Calculations on CaW2O6 (space group C2/m) with r2SCAN+U yield a max. phonon frequency of 786 cm-1, a frequency of the uppermost LO branch as q → 0 of 776 cm-1, an average phonon frequency of 368 cm-1, a Debye temperature from the mean phonon frequency of 706 K, a largest phonon band gap of 18 cm-1 and a vibrational zero-point energy of 68.4 meV/atom.